Simulation summary

Q: What does rev-vdW-DF2 on r2SCAN+rVV10 geometries give for one Sb atom on free-standing monolayer 1H-MoTe2 with one Mo vacancy (remark: not checked against measurements; leaving the opening costs more)?
A: The through-plane migration barrier across the sheet from the deepest site is 2.09 eV.

Q: What does r2SCAN+rVV10 give for a lone manganese (Mn) atom on free-standing pristine monolayer 1H-WSe2, lattice stretched 6% in both in-plane directions (remark: not checked against measurements; assumes that the spin changes freely)?
A: The through-plane migration barrier across the sheet from the deepest site is 1.27 eV.

Q: What does HSE06+rVV10 on r2SCAN+rVV10 geometries give for lone Bi atom on a substrate-free pristine 1T-ZrS2 single layer (remark: not checked against measurements; may not be converged)?
A: The through-plane migration barrier across the sheet from the deepest site is 3.46 eV.

Q: What does rev-vdW-DF2 on r2SCAN+rVV10 geometries give for one Zr atom on a substrate-free 1T-PtS2 single layer with an isolated S vacancy in the upper atomic plane of S (remark: not checked against measurements; assumes that the spin changes freely; at its deepest site the atom has taken the place of one Pt, which it pushed off; a lower state that displaces an atom of the sheet isn't counted)?
A: The through-plane migration barrier across the sheet from the deepest site is 3.32 eV.

Task: estimate the rev-vdW-DF2 on r2SCAN+rVV10 geometries result for one O atom on free-standing pristine monolayer 1H-WSe2 (remark: r2SCAN+rVV10 missed the one such barrier measured; a lower site may be missing; the highest hop lies on one face, not in the crossing; partly strain, at r2SCAN+rVV10's lattice constant).
Answer: activation energy for passage through the sheet from the lowest-energy site 2.25 eV

Q: What does r2SCAN+rVV10 give for a lone tantalum (Ta) atom on free-standing pristine monolayer 1H-MoS2, lattice stretched 4% in both in-plane directions (remark: not checked against measurements; the highest hop lies on one face, not in the crossing; assumes that the spin changes freely)?
A: The through-plane migration barrier across the sheet from the deepest site is 2.76 eV.